bcc Cr(001) surface, 5.6 Å slab | DFT (r2SCAN) (remark: doubtful) | density of states N(E) averaged over approximately EF ± 0.2 eV: 1.270 states/eV per atom
Hf2TiC3(010) surface (Cmmm, orthorhombic), 6.8 Å slab | DFT-PBE | density of states N(E) averaged over approximately EF ± 0.2 eV: 0.219 states/eV per atom
WP (P-6m2), (11-20) surface, 6.4 Å film | DFT (LDA) | density of states N(E) averaged over approximately EF ± 0.2 eV: 0.604 states/eV per atom
Hf5ZrN6(10-10) surface (P-62m, hexagonal), 9.5 Å slab | DFT-PBE | density of states N(E) averaged over approximately EF ± 0.2 eV: 0.557 states/eV per atom
L12 MnNi3(111) surface (Pm-3m, cubic), 8.2 Å slab | DFT-PBE | density of states N(E) averaged over approximately EF ± 0.2 eV: 1.064 states/eV per atom | spin polarisation near the Fermi level: -28.42 % | maximum spin magnetic moment on a single atom: 3.645 μ_B
Ag(001) surface (Fm-3m, cubic), 16.2 Å slab | DFT-PBE | density of states N(E) averaged over approximately EF ± 0.2 eV: 0.255 states/eV per atom
TaWSi4(100) surface (C2/m, monoclinic), 4.0 Å slab | DFT (r2SCAN) | density of states N(E) averaged over approximately EF ± 0.2 eV: 0.693 states/eV per atom
YCu2 (Imma), (100) surface, 6.4 Å film | DFT-PBEsol | density of states N(E) averaged over approximately EF ± 0.2 eV: 0.751 states/eV per atom